Calculated properties

| Crystal | Space group | Functional | Result |
|---|---|---|---|
| rhombohedral TiBeLa2O6 | R-3, no. 148 | DFT (r2SCAN) | mass per unit volume 6.48 g/cm³; cohesive energy (E_coh) 6.75 eV atom⁻¹ |
| orthorhombic Zn4Cu2Rh2Y3 | Immm, no. 71 | DFT (r2SCAN) | net magnetic moment μ 0.00 μB per atom |
| Ba3Mg2 | P4/mbm | DFT (PBEsol) | net magnetic moment μ 0.00 μB per atom |
| WS2 with Nb impurities at 10^17 cm⁻³, grown at 900 °C under conditions corresponding to 0 on a scale from anion-poor (0) to anion-rich (1) | - | VASP (PBEsol) | log₁₀(p/cm⁻³) 16.80; log10 of the solubility limit in cm⁻³ 20.20; solute supersaturation Δμ -1.14 eV |
| CuScO2, doped with 10^20.7 cm⁻³ Li, grown at 850 °C with anion share 0.1 and copper share 1 | - | VASP (PBEsol) | acceptor level above the valence band maximum 0.256 eV |
| rutile ZnF2 | P42/mnm | DFT (r2SCAN) | net magnetic moment μ 0.00 μB per atom |
| SnSc2C MAX phase | - | DFT (r2SCAN) | mass per unit volume 5.02 g/cm³; formation energy with respect to competing phases -39 meV per atom; cohesive energy (E_coh) 5.50 eV atom⁻¹; density of states at the Fermi level 0.43 per eV per atom |
| orthorhombic Ba3P4 | Fdd2, no. 43 | hybrid DFT (HSE06) | calculated smallest direct band-gap energy E_g,dir 1.09 eV |